Calculated properties

Q: What does HSE06 give for Al-site Be next to Al-site Be in zinc-blende aluminum arsenide [F-43m] (remark: shallow levels aren't counted)?
A: The highest stable charge is 0 e and the lowest stable charge is -2 e.